hybrid DFT (HSE06) run on GaIn6Te4Se3 (Cm, #8), chlorine atom occupying a selenium lattice site (site 3 of 3), site fraction 1/9 finished: D(E) averaged from about 0.4 eV below to about 0.4 eV above EF = 0.304 states/eV per atom
DFT-LDA run on NbS2 (P42/mnm, #136) finished: D(E) averaged from about 0.4 eV below to about 0.4 eV above EF = 0.580 states/eV per atom